Computed values

| formula | space group | system | method | remark | result |
|---|---|---|---|---|---|
| ZrB2 | P6/mmm | Ta migration by the interstitial mechanism | PBEsol on r²SCAN geometries | not checked against measurements | migration barrier within the (001) plane 1.62 eV; upper bound on the 3D migration barrier 1.94 eV |
| amorphous In-Ga-Zn oxide (In:Ga:Zn = 2:3:1) | - | O atom (bonded to 2 Ga and 1 Zn; 2.45 Å from the defect) at an O vacancy holding one H (charge -1; as H on metal; the missing O was bonded to 1 In, 2 Ga and 1 Zn; nearest metals In at 1.6 Å, Ga at 2.0 Å, Ga at 2.1 Å, Zn at 2.7 Å and Ga at 3.5 Å) | HSE06 on r²SCAN geometries | such values missed their lab check; a learned potential made the glass; it may ionize in a larger cell; metals trap two of the electrons, and in HSE06 such forms are almost never as stable as charge +1 | C_Q (e²qQ/h) of ¹⁷O 4.94 MHz |
| reaction Ni(EtCp)2(g) + Si2H6(g) → NiSi2(s) + EtCpH(g) + cyclo[C(CHCH3)CHCHCHCH](g) + 3 H2(g) | - | EtCpH: 1-ethylcyclopentadiene | RPBE//rev-vdW-DF2 | this method missed its lab check, putting depositions too far uphill | reaction energy from total electronic energies -1.10 eV; Gibbs reaction energy at 200 °C, all gases at 1 bar each -2.94 eV; Gibbs reaction energy at 300 °C, all gases at 1 bar each -3.28 eV; Gibbs reaction energy at 400 °C, all gases at 1 bar each -3.62 eV |
| ordered inverse spinel zinc orthostannate | P4_122, No. 91 | Ga substitutional on Sn | HSE06 | not checked against measurements | maximum stable charge state 1 e; lowest stable charge state q -1 e |
| titanium trialuminide | I4/mmm, No. 139 | migration of the Br interstitial, Br replacing Al at rest, the Al atom expelled, fastest in-plane direction of (001), under 1 bar of Br2 gas, ideal dilute solution, no compound phase | r²SCAN+rVV10 + harmonic transition-state theory on rescaled r²SCAN geometries and vibrations | not checked against measurements; one saddle of the network is mostly a move of host atoms, with an assumed prefactor | log10 permeability in atoms/(m·s) at 100 °C -59.5; log10 permeability in atoms/(m·s) at 400 °C -25.4; log10 permeability in atoms/(m·s) at 800 °C -9.4 |
| product complex of the gas-phase reaction Ru(C2H5)Cp(CO)2 + Si(OH)3(Si(OH)3) → Ru(Si(OH)3)Cp(CO)2 + Si(OH)3(CH2CH3) | - | singlet; second reactant: a molecular model of an oxygen vacancy, which is an Si-Si bond; surface modeled: silica | PBE0-D3(BJ)//ωB97X-D3(BJ) | not checked against measurements | ΔH(298 K) relative to separated reactants -205.8 kJ mol⁻¹ |
| AlCl3 adsorbed on Al-terminated RuAl(100) precovered with 5.6 Cl per nm² | - | 1.07 nm² cell | rev-vdW-DF2 | the search may have missed a lower arrangement of the layer | shortest Al–Ru bond length between adsorbate and surface 2.54 angstrom; shortest bond from adsorbate Al to surface Al 2.67 angstrom; shortest Cl–Al bond length between adsorbate and surface 2.34 angstrom; maximum Al–Cl bond distance in the adsorbate 2.27 angstrom |
| IrCl3 adsorbed on Ir(111) precovered with 9.7 O per nm² | - | 1.03 nm² cell | r²SCAN+rVV10//rev-vdW-DF2 | the same calculation in rev-vdW-DF2 missed its lab check on clean surfaces; the layer rearranges into a higher form than its reference, and a lower one may exist; it may split as it lands; the search may have missed a lower arrangement of the layer | ΔE_ads relative to the clean surface (positive = weaker adsorption) 1.89 eV |
| Ga-Zn-O in the amorphous phase (Ga:Zn at. ratio 5:1) | - | O atom (bonded to 3 Ga; 3.35 Å from the defect) at interstitial H (charge +1; as a hydroxyl; nearest metals Ga at 2.4 Å, Zn at 2.5 Å, Ga at 3.0 Å, Ga at 3.1 Å and Ga at 3.2 Å) | LAK on r²SCAN geometries | such values missed their lab check; a learned potential made the glass | C_Q (e²qQ/h) of ¹⁷O 3.99 MHz |
| HZO | Pc, No. 7 | Sc substitutional on Hf, polar orthorhombic phase, Hf and Zr in alternate (001) planes, charge +1, spin 1, about C1 symmetry, nucleus: O with 2 Hf at 2.02 to 2.23 Å and 1 Zr at 2.17 Å, 2.56 Å from the atom with the most spin | HSE06 | a lower, rearranged state exists | isotropic ¹⁷O HFCC -7.78 MHz; ¹⁷O anisotropic HFCC A_aniso (A∥ = A_iso + 2A_aniso) -7.95 MHz; ¹⁷O quadrupole coupling constant 1.97 MHz; η 0.87; N↑ − N↓ in the atom's Voronoi cell 0.091 electrons; net s-electron spin within the atom's projector augmented-wave sphere 0.003 electrons |
| Mo(110) bearing 0.5 ML O at threefold hollow sites in a (2×1) arrangement | - | band of the symmetric Mo-O stretch of O bonded to three Mo (8 modes per cell), in-plane cell area of 1.1 nm² | rev-vdW-DF2 | - | mean bond length ⟨r⟩ of the stretching bonds 2.053 angstrom |
| initially bare W(110), then modified (added O: 3.5 per nm²) | - | recoil ejection of W from the surface, kick along the outward normal to the W atom, which has 10 W-W and 1 W-O bonds to the surface and lies 1.15 Å below the highest atom, 0.85 nm² cell at 0 K, one trajectory after a recoil of 12.17 eV | r²SCAN molecular dynamics | - | maximum attractive force on the departing W atom 4.10 eV/Å; outward z-displacement of W at max. force 0.54 angstrom; polar emission angle as the W comes clear of the surface 35 degrees; parallel kinetic energy E∥ of W on clearing the surface 0.20 eV; instantaneous kinetic energy of the substrate atoms as the W breaks clear 0.94 eV; max. displacement in the slab as the W gets clear 0.27 angstrom |
| low-density non-crystalline InGaZnO4 (mass density 5.53 g/cm³) | - | O atom (neighbours Ga at 1.83 Å (which has 5 O), Zn at 1.90 Å (4 O), Zn at 1.91 Å (4 O)), melt-quench model no. 7, without defects, 1 eV smearing, energy calibration from the experimental ZnO peak position | LAK with a full core hole on r²SCAN geometries | such values missed their lab check; a learned potential made the glass | O K-edge absorption onset at a cross section of 0.25 Mb 531.91 eV; O K-edge XAS intensity-weighted average energy (IWAE, 528–548 eV) 538.73 eV; oxygen K-edge absorption peak energy (1st of 3 peaks) 534.1 eV; absorption peak position E_peak at the O K edge (peak 2 of 3) 536.4 eV; energy position of peak 3 of 3 in the O K-edge absorption spectrum 541.4 eV |
| wurtzite BeO | P63mc | B on Be's site next to B on Be's site, in its lowest form at each charge | DD-r²SCAN | the pair may not be bound; not checked against measurements | Ω_rel for q = +2 with EF at the valence-band maximum -3.6 Å³; relaxation volume ΔV_rel of the +2 charge state, Fermi energy at the conduction band edge 12.7 Å³; rate of change of the formation energy with equibiaxial tensile strain in (001), charge +2, Fermi level at the top of the valence band 196 meV/%; strain derivative of the defect formation energy for uniaxial stress along [100] (tensile strain positive), charge state +2, EF at the VBM, minimum over defect orientations 73 meV/%; strain coefficient of the formation energy (tension positive) for uniaxial loading along [100] with free lateral relaxation, most positive over orientations, charge +2, Fermi level at EV 76 meV/% |
| diffusion of the pair of substitutional Al and a vacancy on Si sites along the (114)[1-10] symmetric tilt grain boundary in C11b WSi2 | - | - | PBEsol | not checked against measurements | segregation energy relative to the same defect in bulk WSi2 (negative = favourable) -2.08 eV |
| α-aluminum oxide | R-3c, No. 167 | complex formed by a La substitutional on Al and a Zn substitutional on Al, charge 0, spin 1/2, about C1 symmetry, nucleus: La with 10 O at 2.14 to 3.00 Å, part of the defect, 4.12 Å from the atom with the most spin | HSE06 | the isotropic part lacks core polarization | ¹³⁹La Fermi contact hyperfine coupling 54.6 MHz; lanthanum-139 axial hyperfine parameter b (with A∥ = a + 2b) 41.9 MHz |